Calculated properties

titanium diboride (space group P6/mmm, #191), Cr dissolved, rich limits from the elemental reference phases or the onset of spontaneous vacancy formation, neglecting secondary compound phases | RPBE on r2SCAN geometries (remark: the same calculation in r2SCAN missed its lab check; may not be converged with the cell's size; this route is in doubt) | Ti-rich equilibrium activation enthalpy of diffusion via V_Ti, with its most stable site as the zero of energy 9.99 eV | activation energy for Ti-vacancy-mediated diffusion at equilibrium under B-rich conditions, referenced to the most stable site 6.89 eV